With DFT-HSE06, we obtain for a neutral O monovacancy in MgLaNO [Pca2₁] (32-atom supercell) a computed largest spacing between adjacent energy levels near the Fermi level of 1.036 eV and a computed HOMO-LUMO gap of 1.036 eV.